Ru3CoAgAl5 (Cm, no. 8) | r2SCAN | a-axis lattice constant 14.52 Å | unit-cell parameter b 3.100 Å | cell parameter along the c axis 6.333 Å
Zn7S3Se4 (R3m, no. 160) | r2SCAN | a-axis lattice constant 3.922 Å | cell parameter along the c axis 67.29 Å
Fe2PtNi (I4/mmm, no. 139) | r2SCAN | a-axis lattice constant 3.689 Å | cell parameter along the c axis 7.400 Å
V4GaC3 (P63/mmc), B substituting for C (site 1 of 2), 16.7% B | r2SCAN | a-axis lattice constant 2.924 Å | cell parameter along the c axis 22.53 Å | mean distance between the dopant and its 6 nearest neighbours 2.120 Å | change in average atomic volume 0.879 %
Sc6Zn5Si (Cmmm, no. 65) | r2SCAN | a-axis lattice constant 4.694 Å | unit-cell parameter b 14.14 Å | cell parameter along the c axis 6.627 Å | volumetric mass density 4.718 g cm⁻³ | average nearest-neighbor distance 2.827 Å | avg. distance from Sc to its 8 NNs 2.878 Å
MgCd3Te4 (Cm, no. 8) | r2SCAN | a-axis lattice constant 17.11 Å | unit-cell parameter b 4.621 Å | cell parameter along the c axis 7.993 Å
InCr4CoSe8 (I-4m2, no. 119), arsenic at the selenium position (next to 3 Cr and 1 In), 1 of 16 replaced | PBEsol | a-axis lattice constant 7.357 Å | cell parameter along the c axis 10.42 Å | mean distance between the dopant and its 4 nearest neighbours 2.489 Å | change in average atomic volume -0.804 %
HfZrSSe3 (P3m1, no. 156) | r2SCAN+D3(BJ) | a-axis lattice constant 3.738 Å | cell parameter along the c axis 24.45 Å
Pd2ZrSi2 (I4/mmm, no. 139) | r2SCAN | a-axis lattice constant 3.934 Å | cell parameter along the c axis 10.21 Å | volumetric mass density 7.573 g cm⁻³ | average nearest-neighbor distance 2.481 Å | avg. distance from Pd to its 4 NNs 2.422 Å
BiSbAs2 (R3m), Te substituting for As (next to 3 Sb), 1 in 14 | r2SCAN+D3(BJ) | a-axis lattice constant 4.048 Å | cell parameter along the c axis 23.98 Å | mean distance between the dopant and its 3 nearest neighbours 2.970 Å | change in average atomic volume 0.983 %
Ba3ScBi2O9 (P-3m1, no. 164), indium at the bismuth position, 1 of 4 replaced | r2SCAN | a-axis lattice constant 5.954 Å | cell parameter along the c axis 7.319 Å | mean distance between the dopant and its 6 nearest neighbours 2.152 Å | change in average atomic volume -2.671 %
CaMnF6 (R-3, no. 148), tin at the calcium position, 1 of 4 replaced | r2SCAN | a-axis lattice constant 5.240 Å | cell parameter along the c axis 14.21 Å | mean distance between the dopant and its 6 nearest neighbours 1.981 Å | change in average atomic volume 1.817 %